Relaxed structures from a DFT study of gaseous PMe2(NEtMe); name: (ethylmethylamino)dimethylphosphine

They can include metastable forms and fragments. An ion may have rearranged or come apart. Learned potentials proposed many of the starting structures.

The neutral form of PMe2(NEtMe) (5 C, 14 H, 1 N and 1 P atoms, singlet), relaxed in ωB97X-D3(BJ):
21
pbc="F F F"
P 0.03 -0.076 1.343
C -1.143 1.135 2.068
H -0.766 1.433 3.06
H -1.267 2.045 1.46
H -2.123 0.655 2.202
C 1.453 1.062 1.069
H 1.175 1.979 0.525
H 1.868 1.352 2.047
H 2.244 0.541 0.509
C 0.896 -1.901 -1.455
C -0.455 -1.658 -0.78
N -0.624 -0.327 -0.207
C -0.751 0.747 -1.173
H 1.073 -1.192 -2.28
H 0.946 -2.919 -1.874
H 1.717 -1.792 -0.728
H -1.272 -1.826 -1.505
H -0.595 -2.389 0.032
H -1.52 0.489 -1.921
H 0.188 0.968 -1.716
H -1.074 1.673 -0.675

The cation of PMe2(NEtMe) (5 C, 14 H, 1 N and 1 P atoms, charge +1, doublet), relaxed in ωB97X-D3(BJ):
21
pbc="F F F"
P -0.533 -0.325 -0.98
C 0.849 -1.275 -1.633
H 0.508 -1.743 -2.568
H 1.142 -2.072 -0.937
H 1.707 -0.617 -1.846
C -1.076 0.855 -2.232
H -1.287 0.278 -3.145
H -0.282 1.59 -2.434
H -2.001 1.365 -1.932
C 0.337 -1.232 2.154
C 0.94 -0.124 1.296
N -0.034 0.483 0.364
C -0.837 1.577 0.92
H 0.005 -2.082 1.537
H -0.526 -0.869 2.733
H 1.089 -1.602 2.866
H 1.796 -0.492 0.715
H 1.313 0.699 1.923
H -1.621 1.887 0.219
H -1.312 1.263 1.862
H -0.179 2.436 1.117

The neutral form of PMe(NEtMe) (4 C, 11 H, 1 N and 1 P atoms, doublet), relaxed in ωB97X-D3(BJ):
17
pbc="F F F"
P -0.425 -0.165 -1.843
C -0.112 1.645 -1.784
H -0.006 1.978 -2.828
H 0.814 1.913 -1.25
H -0.954 2.197 -1.336
C 1.341 0.078 1.213
C -0.148 0.267 0.922
N -0.63 -0.53 -0.198
C -0.922 -1.919 0.117
H 1.652 0.691 2.074
H 1.576 -0.972 1.443
H 1.947 0.374 0.342
H -0.36 1.328 0.727
H -0.743 -0.006 1.812
H -1.278 -2.435 -0.786
H -0.035 -2.462 0.492
H -1.715 -1.981 0.883

The cation of PMe(NEtMe) (4 C, 11 H, 1 N and 1 P atoms, charge +1, singlet), relaxed in ωB97X-D3(BJ):
17
pbc="F F F"
P 1.826 0.411 -0.239
C 1.511 1.53 1.137
H 0.883 1.077 1.919
H 1.024 2.451 0.771
H 2.485 1.806 1.568
C -1.375 -0.81 0.917
C -0.941 0.228 -0.113
N 0.38 -0.102 -0.701
C 0.324 -1.048 -1.836
H -0.677 -0.852 1.767
H -1.448 -1.815 0.477
H -2.368 -0.541 1.304
H -0.887 1.231 0.328
H -1.651 0.277 -0.951
H -0.237 -0.583 -2.659
H -0.188 -1.966 -1.515
H 1.34 -1.294 -2.173

The anion of PMe(NEtMe) (4 C, 11 H, 1 N and 1 P atoms, charge -1, singlet), relaxed in ωB97X-D3(BJ):
17
pbc="F F F"
P -1.662 0.404 -0.07
C -1.059 2.068 -0.689
H -0.716 2.03 -1.739
H -0.243 2.51 -0.085
H -1.918 2.764 -0.642
C 1.227 0.395 1.432
C 0.659 -0.853 0.769
N -0.168 -0.546 -0.389
C -0.399 -1.743 -1.172
H 0.393 1.041 1.749
H 1.855 0.958 0.722
H 1.836 0.131 2.316
H 0.09 -1.439 1.532
H 1.499 -1.502 0.442
H -0.988 -2.521 -0.628
H -0.967 -1.483 -2.078
H 0.562 -2.213 -1.47
